First-principles data

compound, symmetry, case, method, surface energy [J/m²]
MgCrO₄, Cmcm, "(011) face, spin-unpolarized", r2SCAN, 0.55